Simulation summary

We ran MACE-MPA-0 (machine-learned potential) on Sc₄FeGa₃ (space group P4/mmm) and found that its mean atomic volume is 18.0 Å3/atom. We ran DFT-r2SCAN on ZrSn₂PtS₈ (space group C2/m) and found that its calculated maximum gap around the Fermi energy is 0.854 eV and its calculated energy separation between the highest filled and lowest empty states is 0.854 eV. We ran BEEF-vdW on CaAg4P2 (space group Cmmm) and found that its near-Fermi-level density of states (DOS, window half-width ≈ 0.4 eV) is 0.243 states/eV per atom. When a (10-10) film of CoNiGe (about 11 Å thick (on the ordered crystal's own axes)) is calculated with DFT (LDA), the net magnetic moment μ is 0.17 μ_B/atom. We ran DFT (LDA) on the (100) surface plane of Ta₃Mo (space group I4/mmm) (11.5 Å thick film) (remark: doubtful: it includes the strain energy of another functional's geometry) and found that its surface energy per unit area is 2.99 J/m². We ran r²SCAN+rVV10+SOC on the (10-11) surface plane of ilmenite-type calcium stannate (18.2 Å thick film) and found that its electron affinity is 2.49 eV. We ran r²SCAN+D3(BJ)-ATM on the (10-11) surface plane of Ag₂Cu₂In (space group R-3m) (10.0 Å thick film) and found that its WF is 4.01 eV. We ran DFT-HSE06 on a neutral Sb antisite on the P site (Sb_P) (site 3 of 3) in Ga₈P₃As₂Sb₃ (space group P3m1) (supercell size: 48 atoms) and found that its calculated energy separation between the highest filled and lowest empty states is 0.036 eV. We ran r²SCAN+SOC on a neutral Ta vacancy (site 2 of 2) in Ta2TiC3 (space group P-3m1) (48-atom cell) and found that its near-Fermi-level density of states (DOS, window half-width ≈ 0.4 eV) is 0.251 states/eV per atom. We ran BEEF-vdW on In4Au8Bi3Sb (space group Fmm2) and found that its ΔHf is -0.10 eV/atom. We ran DFT-r2SCAN on the (111) surface of Y6In2N (space group Fm-3m) (5.5 Å film) and found that its mean nearest-neighbour distance is 2.605 Å, its vertical distance between the film's topmost and bottommost nuclei is 2.900 Å and its minimum nearest-neighbour distance is 2.394 Å. When MgHfNiCu (space group F-43m) is calculated with DFT-PBEsol, the frequency of the lowest Γ-point optical mode (negative values denote imaginary frequencies) is 113.7 cm⁻¹. When W₃Ag (space group Immm) is calculated with PET-OMat-S (machine-learned potential) (remark: without LO-TO splitting), the highest Γ-point phonon frequency is 213 cm⁻¹. We ran HLE16 on the (010) surface plane of Ga₃Al₃Sb₂PAs₃ (space group Cm) (18.4 Å thick film) and found that its electron affinity is 4.61 eV. When FePd₃Cu (space group Cmcm) is calculated with r²SCAN+rVV10, the near-Fermi-level density of states (DOS, window half-width ≈ 0.2 eV) is 0.451 states/eV per atom, the spin polarization P close to the Fermi level is -40.99 % and the largest local spin magnetic moment μ_spin is 3.506 Bohr magnetons. We ran DFT-r2SCAN on the (110) surface plane of Li₂CdGe (space group Fm-3m) (6.7 Å thick film) and found that its mean nearest-neighbour distance is 2.686 Å, its vertical distance between the film's topmost and bottommost nuclei is 4.846 Å and its minimum nearest-neighbour distance is 2.657 Å. We ran DFT-r2SCAN on Al₃In₅P₂Sb₆ (space group Pm) and found that its mean atomic volume is 30.5 Å3/atom. When Pd₅Au (space group C2/m) is calculated with DFT-PBEsol, the near-Fermi-level density of states (DOS, window half-width ≈ 0.2 eV) is 1.809 states/eV per atom, the GH is 50.89 GPa, the E_Hill is 140.7 GPa, the VRH Poisson's ratio is 0.383, the longitudinal sound velocity vl (polycrystalline) is 4.451 km/s and the isotropic aggregate VS is 1.941 km/s. When the (10-10) surface plane of C14 Laves phase TiCr₂ (4.2 Å thick film) is calculated with DFT-PBEsol, the near-Fermi-level density of states (DOS, window half-width ≈ 0.2 eV) is 1.622 states/eV per atom. When a thin (100)-oriented layer of ScZr₂Co (film thickness ~9 Å, plane indexed on the ordered lattice, Fe replacing the outermost Co atoms) is calculated with DFT-PBEsol, the WF is 3.55 eV. We ran DFT-HSE06 on the (100) surface plane of InGa₂As₂Sb (space group I-4m2) (8.4 Å thick film) and found that its calculated band gap Eg is 1.25 eV. We ran DFT-HSE06 on the (001) surface plane of calcium metagermanate perovskite (space group Pnma) (10.5 Å thick film) (remark: doubtful: it includes the strain energy of another functional's geometry) and found that its surface energy per unit area is 1.19 J/m². When substitutional Au on the Hg site (Au_Hg) (next to 4 Te) in Hg₅SeTe₄ (space group I-4) (1 out of 15) is calculated with DFT-PBEsol, the substitution energy E_sub is 0.61 eV. When the (100) surface plane of MgGa₂SiN₄ (space group I-42m) (11.4 Å thick film) is calculated with N12, the electron affinity is 5.49 eV. We ran DFT-r2SCAN on Rb₂KV₃Cl₁₈ (space group Imm2) (remark: doubtful) and found that its electron effective mass is 1.92 m_e. We ran r²SCAN+D3(BJ) on the (11-20) surface plane of calcium nitride chloride (space group P6₃/mmc) (7.2 Å thick film) (remark: doubtful: the result may owe much to the strain of another method's geometry) and found that its calculated minimum vertical band gap is 1.788 eV. When the (10-10) surface of BaY3Ru (space group P63/mmc) (20.2 Å film) is calculated with DFT-HSE06, the near-Fermi-level density of states (DOS, window half-width ≈ 0.2 eV) is 0.925 states/eV per atom. When SrMgPd₂ (space group R-3m) is calculated with DFT-r2SCAN, the near-Fermi-level density of states (DOS, window half-width ≈ 0.2 eV) is 0.384 states/eV per atom and the ⟨vF⟩ is 6.377 10⁵ m/s. We ran r²SCAN+rVV10 on BaCuCrTe₃ (space group P2₁/m) and found that its largest local spin magnetic moment μ_spin is 3.347 Bohr magnetons. When substitutional Y on the Pd site (Y_Pd) in MoSi2-type Ti₂Pd (1 out of 9) is calculated with DFT-HSE06, the near-Fermi-level density of states (DOS, window half-width ≈ 0.4 eV) is 0.645 states/eV per atom. We ran DFT-HSE06 on the (001) surface plane of MgNiO₃ (space group Pnma) (7.3 Å thick film) and found that its electron affinity is 6.07 eV. We ran SCAN+rVV10 on W substituting for Zr in ZrTa2Si2 (space group P4/mbm) (1 in 6) and found that its near-Fermi-level density of states (DOS, window half-width ≈ 0.4 eV) is 0.400 states/eV per atom.